Ag$_{9}$Cu (C2/m, #12), at 8 GPa
functional: PET-OMat-S (machine-learned potential)
cell volume per atom: 16 A^3/atom